{"compound": "CH2CH on O-precovered Mo(110) (8.0 O/nm²)", "system": "lateral cell area: 1.12 nm²", "method": "optB88-vdW//rev-vdW-DF2", "remark": "the same calculation in rev-vdW-DF2 missed its lab check on clean surfaces; the layer rearranges into a higher form than its reference, and a lower one may exist; an adsorbed state may be short-lived", "change in adsorption energy from the clean surface (positive if weaker) [eV]": 0.87}
{"compound": "β-Ga2O3", "space_group": "C2/m, no. 12", "system": "Mn_Ga defect, Ga site with 6 O ligands, mean bond length 2.00 Å, net spin moment 4 μB when the charge is 0 and 5 μB when it is -1", "method": "HSE06", "remark": "such barriers missed their lab check, and real ones can be far lower", "classical capture barrier from the configuration-coordinate curves (electron capture at charge 0) [eV]": 0.07, "Marcus capture barrier (electron capture at charge 0) [eV]": 0.06}
{"compound": "CH2N* → HCN* + H* step on the Ni-terminated δ-Ni2Si(100) slab (axes b < a < c)", "method": "rev-vdW-DF2", "remark": "this method missed its lab check", "activation barrier from the adsorbed reactant [eV]": 0.72}
{"compound": "one Mo atom on free-standing monolayer 1H-WS2 with two neighbouring empty S columns", "method": "r2SCAN+rVV10", "remark": "not checked against measurements; leaving the opening costs more", "barrier to pass through the sheet from where it lands [eV]": 2.12, "barrier to pass through the sheet from its deepest site [eV]": 2.20}